Relaxed structures from a DFT study of the reaction Si3H8* → SiH3SiH2SiH2* + H* on Si-terminated PtSi(011) (axes b < a < c) precovered with 5.1 F per nm²

They can include metastable forms and reference structures, such as a clean host or a free molecule. Learned potentials proposed many of the starting structures, and made any amorphous part.

A slab (F8Pt48Si48), relaxed in rev-vdW-DF2 with the first 48 atoms held:
104
Lattice="13.2958 0 0 -5.9615 11.8844 0 0 0 27.5" pbc="T T F"
Si 6.135 1.099 6
Si 12.101 1.52 6
Si 1.321 4.07 6
Si 7.286 4.491 6
Si -3.494 7.041 6
Si 2.472 7.462 6
Si 4.988 10.012 6
Si -2.342 10.433 6
Pt 3.877 0.831 6.859
Pt 8.06 2.352 6.859
Pt -0.938 3.802 6.859
Pt 3.245 5.323 6.859
Pt 7.544 6.773 6.859
Pt -1.569 8.294 6.859
Pt 2.729 9.744 6.859
Pt 6.912 11.265 6.859
Pt 10.164 0.376 7.21
Pt 1.167 1.826 7.21
Pt 5.35 3.347 7.21
Pt 9.648 4.797 7.21
Pt 0.535 6.318 7.21
Pt 4.834 7.768 7.21
Pt -4.279 9.289 7.21
Pt 0.019 10.739 7.21
Si 7.906 0.108 8.069
Si 10.422 2.658 8.069
Si 3.091 3.079 8.069
Si 5.607 5.629 8.069
Si -1.723 6.051 8.069
Si 0.793 8.601 8.069
Si 6.758 9.022 8.069
Si -4.021 11.572 8.069
Si 4.608 0.151 9.099
Si 7.124 2.701 9.099
Si -0.206 3.122 9.099
Si 2.31 5.672 9.099
Si 8.275 6.093 9.099
Si -2.505 8.643 9.099
Si 3.461 9.065 9.099
Si 5.977 11.615 9.099
Pt 0.567 0.984 9.958
Pt 4.866 2.433 9.958
Pt 9.049 3.955 9.958
Pt 0.051 5.405 9.958
Pt 4.234 6.926 9.958
Pt 8.533 8.376 9.958
Pt -0.58 9.897 9.958
Pt 3.719 11.347 9.958
Pt 6.938 0.468 10.27
Pt 11.176 1.954 10.27
Pt 2.124 3.439 10.271
Pt 6.362 4.926 10.269
Pt -2.69 6.41 10.27
Pt 1.548 7.896 10.27
Pt 5.791 9.381 10.27
Pt -3.267 10.867 10.27
Si 2.851 1.294 11.078
Si 8.934 1.644 11.078
Si -1.963 4.266 11.078
Si 4.121 4.614 11.079
Si 6.519 7.237 11.078
Si -0.695 7.586 11.078
Si 1.704 10.208 11.078
Si 7.787 10.557 11.078
Si -0.455 1.204 12.29
Si 5.521 1.617 12.29
Si 8.026 4.175 12.29
Si 0.707 4.588 12.289
Si 3.211 7.146 12.289
Si 9.188 7.56 12.29
Si -1.603 10.117 12.29
Si 4.374 10.531 12.29
Pt 10.495 0.955 13.071
Pt 1.535 2.38 13.072
Pt 5.68 3.925 13.072
Pt 10.018 5.352 13.071
Pt 0.866 6.896 13.072
Pt 5.203 8.323 13.071
Pt -3.948 9.868 13.071
Pt 0.389 11.294 13.071
Pt 3.567 0.415 13.168
Pt 7.826 1.888 13.168
Pt -1.246 3.386 13.168
Pt 3.012 4.86 13.167
Pt 7.234 6.356 13.168
Pt -1.802 7.831 13.168
Pt 2.421 9.328 13.168
Pt 6.679 10.802 13.168
Si 1.3 0.141 14.106
Si 3.784 2.712 14.106
Si 9.782 3.112 14.105
Si -1.03 5.682 14.105
Si 4.967 6.084 14.105
Si 7.451 8.654 14.105
Si 0.154 9.054 14.105
Si 2.638 11.625 14.105
F 1.044 0.273 15.682
F 4.021 2.54 15.681
F 9.526 3.246 15.681
F -0.795 5.513 15.682
F 4.712 6.219 15.682
F 7.686 8.484 15.681
F -0.105 9.189 15.681
F 2.872 11.455 15.682
